Simulation summary

InGaZnO<sub>4</sub> in a low-density amorphous state at 5.24 g/cm³, O atom (of a hydroxyl; neighbours Zn at 2.03 Å (which has 4 O), Zn at 2.08 Å (4 O), Zn at 2.10 Å (4 O); H at 0.966 Å; 0.97 Å from the defect) at interstitial H (charge +1; as a hydroxyl; nearest metals Zn at 2.7 Å, Zn at 2.7 Å, Zn at 2.7 Å, Zn at 3.5 Å and In at 3.8 Å)
functional: LAK on r2SCAN geometries
remark: such values missed their lab check; a learned potential made the glass
nuclear quadrupole coupling constant C_Q of ¹⁷O: -6.44 MHz
electric field gradient asymmetry parameter: 0.17